Simulation summary

Crystal & Space group & Functional & Result \\
\hline
B27 CuY & - & hybrid DFT (HSE06) & density of states within about 0.4 eV of the Fermi level 0.567 states/eV per atom \\
Al₃Ti & I4/mmm, No. 139 & DFT (r2SCAN) & lattice constant a 3.851 Å; lattice constant c 33.60 Å \\